Computed values

## PdF4 (space group Cmce), sheet, 3 layers
HSE06+D3(BJ) results
remark: doubtful
calculated band gap: 0.87 eV

## La1 Na1 S4 Sr2 (space group P2/m, no. 10), neutral vacancy on the sulfur sublattice (V_S) (next to 1 La, 2 Na and 3 Sr), 32 atoms per supercell, pure elements as reference
PBEsol results
formation energy: 4.20 eV

## Co1 Ni2 Ti6 W3 (space group Cmmm, no. 65)
PET-OMat-S (machine-learned potential) results
volume: 14.8 Å³/atom

## Sc3Zn4Si2 (space group P-62m), (10-10) surface, 5.6 Å film
HISS results
calculated band gap: 0.00 eV

## alpha-Cu3V2O8 (space group P-1), (001) surface, 6.1 Å film
r²SCAN results
mean distance to the nearest neighbour: 1.751 Å
distance between the film's outermost nuclei: 4.654 Å
shortest distance between two atoms: 1.681 Å

## Ti3AlO (space group Cmcm), neutral Al vacancy, 30-atom cell, from the pure elements
PBEsol results
formation energy: 2.86 eV

## N1 Pt1 Zr3(110) surface (space group Cmcm, no. 63), 12.8 Å thick
HSE06 results
calculated band gap: 0.00 eV

## Fe2 Mn1 Si1 (space group Fm3̄m, no. 225), rhenium substituting for manganese (Re_Mn), site fraction 1/8
BEEF-vdW results
remark: doubtful: it includes the strain energy of another functional's geometry
substitution energy: 1.07 eV